DFT results

LiCaCoH6 (space group F-43m) (+2% (110) biaxial strain) was studied in PBE0, where its calculated E_g^dir equals 5.240 eV.

Within RS-DDH, In2TeS4 (space group C2/m) (-0.75% (001) biaxial strain) is found to have a calculated E_g^dir of 2.117 eV.

Within MACE-MPA-0 (machine-learned potential), 8H-SiC is found to have a lowest zone-center optical phonon frequency (negative if imaginary) of 104.0 cm^-1.

GaRhF6 (space group R-3) was studied in HSE06 hybrid DFT, where its calculated E_g^dir equals 3.958 eV, its directional harmonic mean hole mass ⟨1/m_h*⟩⁻¹ equals 4.403 m_e, its Voigt–Reuss–Hill shear modulus equals 42.15 GPa, its Young's modulus (Voigt–Reuss–Hill average) equals 95.62 GPa, its elastic stiffness constant C11 equals 87.18 GPa and its elastic stiffness constant C12 equals -9.01 GPa.

Cu5Al (space group F-43m) was studied in DFT (PBEsol) (remark: without LO-TO splitting), where its highest optical phonon frequency at Γ equals 400 cm^-1.

Within DFT (PBEsol), Ru4Al3Sn (space group Im-3m) is found to have a ΔE_f of -0.50 eV/atom.

Within r2SCAN meta-GGA, In2Ga3N3As2 (space group R3m) is found to have a theoretical density of 6.055 g cm⁻³, an average distance from each atom to its closest neighbor of 2.126 angstrom, a unit-cell parameter a of 3.620 angstrom, a length of lattice vector c of 45.72 angstrom and an average of the 4 shortest interatomic distances from the N site of 2.127 angstrom.

ScCu2Al3 (space group P6/mmm) was studied in r2SCAN-L, where its calculated energy band gap equals 0.00 eV.

Ni2CuAl (space group I4/mmm) (+0.5% (001) biaxial strain) was studied in HSE06 hybrid DFT, where its volume per atom equals 11.4 A^3/atom.

Sc2InYN4 (space group P4mm) was studied in DFT (PBEsol), where its volume per atom equals 12.4 A^3/atom.

BaSrCu2P2 (space group P-3m1) was studied in PBEsol+D3(BJ), where its DOS near E_F (about ±0.2 eV) equals 0.209 states/eV per atom.

Within DFT-LDA, ZrIn2Ga (space group I4/mmm) (at 0.5 GPa) is found to have a volume per atom of 19.5 A^3/atom.

Hf2CuIn (space group P4/mmm) was studied in PET-OMat-S (machine-learned potential), where its elastic stiffness constant C44 equals 54.29 GPa, its isotropic Poisson ratio (VRH) equals 0.341, its speed of sound (longitudinal, polycrystalline) equals 3.718 km/s, its transverse sound velocity v_t of the polycrystalline aggregate equals 1.827 km/s and its Debye characteristic temperature from elastic data equals 228.1 K.

Within r2SCAN+D3(BJ), Mo2S2SeTe (space group Cm) (+1% (100) biaxial strain) is found to have a volume per atom of 20.5 A^3/atom.

Ti4CuGa (space group I422) was studied in PET-OMat-S (machine-learned potential), where its volume per atom equals 16.2 A^3/atom.

Ba2CuAgGe6 (space group Amm2) was studied in r2SCAN meta-GGA, where its unit-cell parameter a equals 6.515 angstrom, its b lattice parameter equals 6.542 angstrom, its length of lattice vector c equals 10.38 angstrom, its theoretical density equals 6.620 g cm⁻³ and its average distance from each atom to its closest neighbor equals 2.724 angstrom.